Simulation summary

| crystal | symmetry | case | functional | remark | result |
|---|---|---|---|---|---|
| alpha-Al2O3 | R-3c, No. 167 | complex of a Ge substitutional on Al and a Mg substitutional on Al (GeAl–MgAl), charge -1, spin 1/2, about C3 symmetry, nucleus: Ge with 6 O at 2.02 to 2.04 Å, part of the defect and with the most spin | DD-PBE0 on HSE06 geometries | this charge is never the stable one; the isotropic part lacks core polarization | isotropic ⁷³Ge hyperfine constant -1630 MHz; ⁷³Ge axial hyperfine parameter b (defined by A∥ = a + 2b) -2.52 MHz |
| ZrHfO4 | Pc, No. 7 | complex of a Ga substitutional on Hf and a W substitutional on Hf (GaHf–WHf), polar orthorhombic phase, Hf and Zr in alternate (001) planes, charge -2, spin 3/2, about C1 symmetry, nucleus: Ga with 6 O at 1.93 to 2.19 Å, part of the defect, 3.52 Å from the atom with the most spin | PBEsol on HSE06 geometries | the sign means little, as η is near 1 | e²qQ/h for ⁶⁹Ga 9.64 MHz |
| thermal ALD of RuAl on Al/Ru-terminated RuAl(110) from RuF5, then Al(CH3CH(CH2)CH3)3 | - | doses: 10 Pa for 2 s then 100 Pa for 10 s, with 5 s purges | a mean-field microkinetic model on RPBE//rev-vdW-DF2 (worse than guessing on published processes) | this model missed its lab check; no growth of RuAl, with solid C favoured; that may be false, as this functional puts deposition too far uphill | net Al gain per ALD cycle at a substrate temperature of 200 °C 0.00 atoms/nm²; net Ru gain per ALD cycle at a substrate temperature of 200 °C 0.00 atoms/nm² |
| reaction Ru(CH3)Cp(CO)2* → Ru(cyclo[CCHCHCHCH])(CH3)(CO)2* + H* on Ru(0001) precovered with 6.3 CH3 per nm² | - | surface cell area 1.59 nm² | r2SCAN+rVV10//rev-vdW-DF2 | the same calculation in rev-vdW-DF2 missed its lab check on clean surfaces' barriers; the layer rearranges into a higher form than its reference, and a lower one may exist; the search may have missed a lower arrangement of the layer | intrinsic activation energy of the surface step, from the adsorbed reactant 0.52 eV; change in transition-state energy from the clean surface, with both energies relative to the gas 2.05 eV |
| one adsorbed iridium atom at a step with a triangular microfacet (B type) on the (111) surface of silver | - | - | transition-state theory on PBEsol with r2SCAN+rVV10's prefactor | the same calculation in r2SCAN+rVV10 missed its lab check on barriers; the adatom is metastable, as it's lower once it enters or rearranges the surface; functionals disagree on its spin | rate constant k(25 °C) per path for descent of the step by hopping 0.00015 s⁻¹; rate constant k(100 °C) per path for descent of the step by hopping 0.26 s⁻¹; rate constant k(250 °C) per path for descent of the step by hopping 1300 s⁻¹; rate constant k(400 °C) per path for descent of the step by hopping 140000 s⁻¹ |
| MgO | Fm-3m, No. 225 | Pd substitutional on Mg (PdMg), total magnetic moment 1 μB for q = +1 and 2 μB for q = 0 | HSE06 hybrid DFT | such values missed their lab check | emission FWHM at 0 K for electron capture in charge state +1 0.83 eV |
| gaseous SiMe2(OH) | - | name: hydroxodimethylsilicon | binary-encounter-Bethe (BEB) theory on Hartree-Fock orbitals with an ωB97M-V threshold | this method missed its lab check | maximum total EI cross section 10.8 Å² |
| otherwise H-covered Ge(001)-2×1 | - | reaction GeCl4(g) → GeCl3* + Cl* (dissociative adsorption; GeCl3 goes to the Ge atom and Cl to the Sn atom) at the two atoms of one dimer (bare Ge and bare Sn), 2.56 nm² cell | r2SCAN+rVV10 | not checked against measurements | adsorption energy prior to reaction, negative for binding -0.47 eV; energy of the product at the best site found, relative to the separated reactants -2.39 eV |
| short-circuited Mo(110)/Hf0.5Zr0.5O2(001)/Mo(110) capacitor with a polar Pca2_1 film | - | t = 8 cation layers, cation-ordered, Mo (bcc) strained to lattice-match the film, abrupt monodomain model, P = 0 for cubic fluorite, upper interface with Sc on every outermost cation site and 1/2 V_O per site, P up (toward the upper interface) | r2SCAN+rVV10 | not checked against measurements; the film became distorted at an interface | out-of-plane polarisation at the film centre normalised to the bulk value 86 % |
| unsupported 6-cation-layer (001) slab cleaved from ferroelectric o-Hf0.5Zr0.5O2 (Pca21) | - | polar axis c, Hf and Zr in alternate planes, 1×2 cell, with 2 × (OH⁻ added on the positive face and H⁺ added on the negative face), doped with 1 La for Hf and 1 F for O per 53 Å² cell, dopants in the outermost cation layer at the polarization's positive face | r2SCAN on r2SCAN+rVV10 geometries | not checked against measurements | La incorporation energy from hexagonal La2O3 and HF with monoclinic HfO2 and H2O formed -2.356 eV per La |
| loss of one Cl from adsorbed Mo((CH3)3CN)2Cl2 to give adsorbed Mo((CH3)3CN)2Cl and an adsorbed Cl atom on Mo(110) carrying 11.4 Si per nm² | - | surface cell area 1.75 nm² | rev-vdW-DF2 | the surface itself rearranges | d(Mo–Cl) at the transition state for the bond being cleaved 3.07 Å; magnitude of the imaginary vibrational wavenumber at the saddle point, slab kept rigid 74 cm^-1; net charge on the adsorbate at the saddle point (Bader partitioning) -2.06 e; zero-point energy contribution to the forward activation barrier -0.02 eV |
| the first intermediate in the aqueous cleavage of the Si-Si bond of SiF3-SiH2PH2 (a cluster model of phosphorus-doped silicon) by F⁻ | - | 3 further explicit waters, etchant at 1 mol/L, associative path; at this point: adduct | B3LYP-D4/C-PCM | - | d(Si–Si) for the bond to the leaving group 2.342 Å |